Calculated properties

- the gas-phase protolysis Si(NH2)(OCH3)3 + NH3 → Si(NH2)2(OCH3)2 + CH3OH: ωB97X-D3(BJ) H-O bond length in the second product (bond formed by the reaction) 0.96 Å, MBO(H–O) for the new bond in the second product 0.98
- BN [F-43m], S migration by the vacancy mechanism, path: the lowest for long-range travel, on N's site, paired with a vacancy of N, charge +2: DFT (r2SCAN) (remark: the pair may not be bound; not checked against measurements) activation energy for migration 7.29 eV, ΔV$_m$ (> 0 if the migration barrier rises under compression) 3.5 Å³, lowest slope of migration energy vs. tensile biaxial strain in the (001) plane among hop orientations -366 meV/%, biaxial strain sensitivity of the activation energy for migration, (001) plane, tension positive, signed maximum over orientations 237 meV/%, lower limit over orientations of the slope of hopping barrier versus tensile strain, uniaxial loading along [110] -249 meV/%, upper limit over orientations of the slope of hopping barrier versus tensile strain, uniaxial loading along [110] 173 meV/%
- CH$_3$(ads) on Mo(110) with an initial acetylacetonate coverage of 2.3 per nm², 1.75 nm² cell, acac: acetylacetonate: rev-vdW-DF2 (remark: this method missed its lab check on clean surfaces; the layer has a lower arrangement that the search missed; the clean surface's cell may differ in width) ΔE$_{ads}$ relative to the clean surface (positive = weaker adsorption) 0.07 eV
- AlAs [F-43m], in uniaxial strain normal to (110), lateral lattice held: DFT (r2SCAN) true axial stress σ$_t$ under 18% tensile strain 15.6 GPa, true axial stress σ$_t$ under 21% tensile strain 16.4 GPa, true axial stress σ$_t$ under 24% tensile strain 16.8 GPa, true axial stress σ$_t$ under 27% tensile strain 16.9 GPa, true axial stress σ$_t$ under 30% tensile strain 16.7 GPa, true axial stress σ$_t$ under 33% tensile strain 16.2 GPa
- amorphous Ga-Zn-O with Ga:Zn = 1:5, H atom (neighbours Ga at 1.58 Å (which has 3 O), Zn at 1.76 Å (3 O); nearest O at 2.44 and 2.60 Å) at an O vacancy holding one H (charge 0; as H on metal; the missing O was bonded to 2 Ga and 1 Zn; nearest metals Ga at 1.8 Å, Ga at 1.8 Å, Zn at 1.9 Å, Zn at 3.3 Å and Zn at 3.4 Å): LAK on r2SCAN geometries (remark: a learned potential made the glass; it may ionize in a larger cell; this form is never the stable one in HSE06) site-projected s spin magnetisation (PAW sphere) 0.027 electrons
- IrH(PF$_3$)$_3$ + HCl → IrH$_2$Cl(PF$_3$)$_3$ (gas phase, oxidative addition): ωB97M-V//ωB97X-D3(BJ) Eckart κ(T) for the highest transition state at T = 100 °C 1, Eckart κ(T) for the highest transition state at T = 200 °C 1, Eckart κ(T) for the highest transition state at T = 300 °C 0.99, Eckart κ(T) for the highest transition state at T = 400 °C 0.99
- clean diamond(001)-(2×1) surface, neutral P atom on C's site, surface supercell of 1.01 nm²: HSE06-D3(BJ)//r2SCAN+rVV10 (remark: r2SCAN+rVV10 missed its lab check; a carrier lies partly on the slab's underside; its electronic state is in doubt; the reference's carrier lies at the surface, so it depends on that one's depth) E(layer 3, between dimer rows) − E(layer 9) -2.43 eV, energy of the atom in the fourth layer between the dimer rows relative to the ninth layer -1.73 eV, ΔE(9→4) under a dimer row, negative when favorable -0.02 eV, layer-9-to-layer-6 segregation energy, negative values favour segregation -0.42 eV
- carbon (C) [Fd$\bar{3}$m], B$_\text{C}$-Sn$_\text{C}$, charge 0, spin 1/2, about C3v symmetry, nucleus: Sn with 6 C at 1.89 to 2.56 Å and 1 B at 1.94 Å, part of the defect, 1.94 Å from the atom with the most spin: PBEsol on HSE06 geometries net spin within the atom's Voronoi cell 0.146 electrons